Simulation summary

PBEsol ΔSCF on r²SCAN geometries predicts that the $\mathrm{Sn_{Hf}}$–$\mathrm{V_{O}}$ complex in monoclinic hafnium dioxide (charge +2, on the O site with 3 Hf at 2.04 to 2.14 Å, atom: Hf with 6 O at 2.03 to 2.19 Å, 2.3 Å from the defect) (remark: such values missed their lab check, which had only other elements; the frozen core may make Hf's shifts 10 to 20% too large) has a Hf 4f core-level binding energy shift from the defect-free crystal of 0.60 eV. r²SCAN ΔSCF on HSE06 geometries predicts that a Hf atom (bonded to 6 O at 2.01 to 2.30 Å; 6.1 Å into the amorphous HfO2 from the interface) in a stack of model 2 of an amorphous HfO$_{2}$ film on amorphous SiO$_{2}$ (remark: atoms' shifts narrowly missed their lab check; one small model of the interface; the frozen core made Hf's shifts 21% too large in test molecules) has a Hf 4f chemical shift from the average binding energy in the bulk-like region of the amorphous HfO$_{2}$ of 0.14 eV.